PET-OMAD-S+D3(BJ) (machine-learned potential) gives orthorhombic Al2In2AsSb3 [#35] a mixing enthalpy with respect to P-43m Al4AsSb3 and P-43m In4AsSb3 of 6.422 meV per atom.